Zr4Al3 in P6/mmm; DFT (r2SCAN); resistivity at 300 K (a) 30 μΩ cm; resistivity at 300 K (c) 15 μΩ cm [experiment: resistivity 105.6 μΩ cm (293 K)]
CrB-type ScSi in Cmcm; DFT (r2SCAN); resistivity at 300 K (a) 48 μΩ cm; resistivity at 300 K (b) 30 μΩ cm; resistivity at 300 K (c) 8.8 μΩ cm [experiment: resistivity 30 μΩ cm (293 K)]
BaAuSn3 in I4mm; DFT (r2SCAN); resistivity at 300 K (a) 14 μΩ cm; resistivity at 300 K (c) 79 μΩ cm
YRu4B4 in I4_1/acd; DFT-PBEsol; resistivity at 300 K (a) 130 μΩ cm; resistivity at 300 K (c) 200 μΩ cm